Calculated properties

According to r2SCAN meta-GGA, Ti_Ru at the Σ5 (210)[001] STGB of CsCl-type RuAl (one solute per 1.19 nm² of boundary area) (remark: not checked against measurements; the host has moments that may be an artifact) has a Rice-Wang change in cleavage work per impurity atom (negative when embrittling), impurity at its minimum-energy site on either cleaved surface of -0.42 eV, a change in ideal work of separation per area, solute in its most stable free-surface site on either side of -0.06 J/m² and a solute segregation energy to the free surface of RuAl, substitutional bulk reference, most favourable site on either fracture surface (negative favours segregation) of -2.34 eV.
According to DFT (PBEsol), bromine segregated at the Mo(001)∥TiN(001) coincidence interface (one impurity atom per 0.79 nm², near-coincidence match of 8:9 surface cells, in-plane rotation 45°, misfit accommodated by straining TiN -0.7% and -0.7%) (remark: the same calculation in r2SCAN missed its lab check; an idealized interface, with no sites tried inside the TiN) has a Rice-Wang strengthening energy per solute atom (positive = strengthening, negative = embrittling), solute remaining on the Mo surface of -3.64 eV.
At the RPBE level, interstitial H at the coincidence interface of C54 TiSi2(001) with N-terminated wurtzite AlN(000-1) (1 solute atom/0.79 nm², supercell matching 4:9 surface cells, rotation θ = 0.1°, ε(AlN) = 2.5%, 1.9%, with a < b < c) (remark: the same calculation in r2SCAN missed its lab check; an idealized interface, with no sites tried inside the AlN; on the faces it's nearly two separate defects; the conductor would break within itself first; the fracture surfaces are metastable; includes a transfer of charge that parted faces wouldn't have) shows a Rice-Wang ΔW_sep per solute, solute retained on the cleaved AlN surface (< 0 embrittling) of -2.20 eV.
At the RPBE level, Si substituting for Al at the metastable form of the coincidence interface of Al-terminated θ-CuAl2(001) with Ta-terminated WC-type TaN(0001) (one solute atom per 1.08 nm², matched at 3:15 surface cells, rotated by 15°, TaN strained by 0.1% and -3.7%) (remark: the same calculation in r2SCAN missed its lab check; an idealized interface, with no sites tried inside the TaN; the clean interface may be only metastable; the fracture surfaces are metastable; the conductor would break within itself first) shows a Rice-Wang ΔW_sep per solute, solute retained on the cleaved TaN surface (< 0 embrittling) of -0.82 eV.
According to RPBE, interstitial N at the coincidence interface of B20 CoSi(001) with bcc Ta(110) (one solute atom per 1.15 nm², matched at 6:15 surface cells, rotated by 1°, Ta strained by 2.7% and -3.2%) (remark: the same calculation in r2SCAN missed its lab check; an idealized interface, with no sites tried inside the Ta; the interface was relaxed in a higher electronic state; the host has moments that may be an artifact; the conductor would break within itself first) has a Rice-Wang strengthening energy per solute atom (positive = strengthening, negative = embrittling), solute remaining on the Ta surface of -0.88 eV.
At the DFT (PBEsol) level, V solute at the Σ3 (112)[1-10] STGB in fcc Cu (one solute per 0.63 nm² of boundary area) (remark: only its sign in r2SCAN was checked against measurements) shows a Rice-Wang change in cleavage work per impurity atom (negative when embrittling), impurity at its minimum-energy site on either cleaved surface of 0.02 eV.
At the DFT (PBEsol) level, bcc W Σ3 (111)[1-10] symmetric tilt grain boundary containing Ag solute (one solute per 0.70 nm² of boundary area) (remark: only its sign in r2SCAN was checked against measurements) shows a Rice-Wang change in work of separation per solute atom, solute left in its as-cleaved position (negative if embrittling) of -1.21 eV.
According to rev-vdW-DF2, Ge at the coincidence interface of Cu(111) with two sheets of graphene (one solute atom per 0.66 nm², matched at 12:13 surface cells, rotated by 16.1°, graphene strained by -1.5% and -1.5%) (remark: the same calculation in r2SCAN missed its lab check; an idealized interface, with no sites tried inside the graphene) has a change in work of separation per solute atom (Rice-Wang model, solute left on the graphene surface, negative for embrittlement) of 3.89 eV.